At the HSE06 level, orthorhombic AlGa₃N₂P₂ (Amm2) shows a calculated bandgap of 0.41 eV.